{"compound": "tetragonal InPd3Pt4", "space_group": "I4/mmm, no. 139", "method": "PBEsol", "E_f [eV atom⁻¹]": -0.22}
{"compound": "orthorhombic BiInO4", "space_group": "Cmcm, no. 63", "method": "LDA", "E_f [eV atom⁻¹]": -1.03}
{"compound": "Rh2AlSi2", "space_group": "P-3m1", "method": "r2SCAN", "E_f [eV atom⁻¹]": -0.73}
{"compound": "YScCS", "space_group": "P-6m2", "method": "PBEsol", "E_f [eV atom⁻¹]": -1.35}